First-principles data

We ran HSE06-D3(BJ)//r2SCAN+rVV10 on the reaction O-H* + HfCpCl3 → O-Hf(C5H5)Cl2* + HCl (HfCpCl3 = trichloro(cyclopentadienyl)hafnium) on a-SiO2 slab with 4.1 surface OH per nm² (1.45 nm² supercell) (remark: r2SCAN+rVV10 missed its lab check on barriers; a lower path may exist; one patch of a glass that a learned potential made; the slab has a lower form) and found that its activation barrier relative to the adsorbed state is 0.67 eV and its transition-state energy relative to the separated reactants is -0.50 eV.